DFT results

| Compound | Symmetry | Case | Method | Remark | Result |
|---|---|---|---|---|---|
| unsupported (101) nanosheet comprising 6 cationic layers of t-Hf<sub>0.5</sub>Zr<sub>0.5</sub>O<sub>2</sub> (P42/nmc) | - | indexed on a 3.6 × 3.6 × 5.2 Å cell, Hf and Zr in alternate planes, with 2 H2O taken up on each face, doped with 1 La for Hf and 1 interstitial H per 45 Å² cell, dopants in the middle layers | r2SCAN on r2SCAN+rVV10 geometries | not checked against measurements; sensitive to the arrangement of H; its sign can depend on which middle layer the dopants took | dopant-induced change in the vacuum energy difference across the slab (surface with higher E<sub>vac</sub> before doping minus the opposite surface) 0.71 eV |
| non-crystalline In–Ga–Zn oxide with [In]:[Ga]:[Zn] = 1:2:1 | - | Zn atom (neighbours O at 1.83, 1.86 and 1.90 Å; nearest metal Ga at 3.10 Å; 2.39 Å from the defect) at an O vacancy (charge +2; the missing O was bonded to 1 In, 1 Ga and 1 Zn; nearest metals Zn at 2.4 Å, Ga at 2.8 Å, In at 2.9 Å, Ga at 3.1 Å and Ga at 3.2 Å) | r²SCAN | not checked against measurements; a learned potential made the glass; without the cell's charged background, about 0.2 eV higher per unit of positive charge; with the core hole its sign may differ | Zn 1s binding energy shift in the initial-state approximation, relative to the Zn mean in the pristine film 0.95 eV; initial-state contribution to the Zn 1s binding energy shift, referenced to the same atom with no defect present 1.41 eV |
| non-crystalline In–Ga–Zn oxide with [In]:[Ga]:[Zn] = 1:1:2 | - | In atom (bonded to 5 O; 2.72 Å from the defect) at interstitial H (charge -1; as a hydroxyl; nearest metals Zn at 2.5 Å, Zn at 2.6 Å, Zn at 2.6 Å, Zn at 2.6 Å and In at 2.7 Å) | r²SCAN | such values missed their lab check, which had only other elements; a learned potential made the glass; it may ionize in a larger cell; metals trap two of the electrons, and in HSE06 such forms are almost never as stable as charge +1; includes a lasting rearrangement of the glass | C_Q(¹¹⁵In) 250 MHz; η (EFG) 0.84 |
| an NbOI2-type monolayer of TaOClBr (Cl and Br on alternate bridges, with the metals paired across Cl) | - | relaxed from a polar start | r2SCAN+rVV10 | this method missed its lab check; it has no polar well; another form is lower than the polar one | polar displacement of the metals along the metal-oxygen chain axis 0.000 angstrom |
| ordered Hf<sub>0.5</sub>Zr<sub>0.5</sub>O<sub>2</sub> | Pc, #7 | pair made of a La-on-Hf substitution and a Ta-on-Hf substitution, polar orthorhombic phase, Hf and Zr in alternate (001) planes, charge +1, spin 1/2, about C1 symmetry, nucleus: La with 8 O at 2.29 to 2.96 Å, part of the defect, 2.32 Å from the atom with the most spin | PBEsol on HSE06 geometries | a lower, rearranged state exists; the isotropic part lacks core polarization | isotropic part of the ¹³⁹La hyperfine tensor 65.9 MHz; b(¹³⁹La) (A∥ = a<sub>iso</sub> + 2b) 51.8 MHz |
| one H atom on free-standing monolayer h-BN with a six-atom hole (one ring) whose 6 rim atoms each carry one H | - | where it lands | r2SCAN+rVV10 | - | distance from the midplane of the sheet 0.86 angstrom; net Bader charge of hydrogen -0.39 e; local moment of H in the PAW sphere 0.14 μB; distance d(H–B) from the guest H to the sheet's closest B 1.27 angstrom; greatest distance by which a membrane atom is displaced 0.97 angstrom; total magnetic moment 1 μB |
| amorphous In-Ga-O with In:Ga = 2:1 | - | O atom (bonded to 1 In and 2 Ga; 2.86 Å from the defect) at an O vacancy (charge 0; the missing O was bonded to 2 In and 1 Ga; nearest metals In at 1.6 Å, Ga at 1.7 Å, In at 2.6 Å, In at 3.3 Å and In at 3.6 Å) | r²SCAN | such values missed their lab check; a learned potential made the glass | nuclear quadrupole coupling constant C_Q of ¹⁷O 5.21 MHz; η (EFG) 0.52 |
| single adsorbed platinum atom on (110)-oriented tungsten strained 3% in biaxial tension | - | - | RPBE | the same calculation in r2SCAN+rVV10 missed its lab check on metal adatoms | E<sub>ads</sub> (vs. isolated atom, negative = bound) -5.982 eV |
| LiNbO3-type LiO<sub>3</sub>Ta | - | Ba-on-Li substitution | r2SCAN with HSE06 band edges | a further charge may be stable; this method missed its lab check | highest stable charge q 1 e; q<sub>min</sub> (lowest stable charge state) 0.00 e |
| transition state of the gas-phase protolysis ScCp3 + CH3OH → Sc(CH3O)Cp2 + CpH | - | singlet path | ωB97X-D3(BJ) | - | imaginary frequency magnitude 1187 cm⁻¹; sum of Hirshfeld charges on the atoms of the first reactant 0.06 e |
| 4H-CSi | - | pair made of a vanadium-on-Si substitution and a C vacancy defect, in its lowest form at each charge | HSE | it may have changed its form; not checked against measurements | formation energy change ΔE<sub>form</sub> at the VBM for defect charge -1 and a -1.5% hydrostatic change in cell volume -35 meV |
| AsGa | - | pair made of a Ga-on-As antisite defect and a Ga-on-As antisite defect, charge +1, spin 1/2, about Cs symmetry, nucleus: Ga with 3 As at 2.45 to 2.54 Å and 1 Ga at 2.56 Å, 5.14 Å from the atom with the most spin | HSE | the ground state is unsure; the isotropic part lacks core polarization | A<sub>iso</sub>(⁶⁹Ga) -32.6 MHz; anisotropic part (A∥ − a<sub>iso</sub>)/2 of the ⁶⁹Ga hyperfine interaction -2.73 MHz |